- YCo2Si2 [I4/mmm], neutral Co-on-Si antisite, 25-atom cell: r2SCAN meta-GGA average outward displacement of the defect's nearest neighbors -0.033 Å, largest displacement of a host atom 0.057 Å
- Pt3NiSe8 [R-3m], Au substituting for Pt, 1 in 12: DFT (PBEsol) mean density of states in a window of roughly ±0.4 eV centred on EF 0.320 states/eV per atom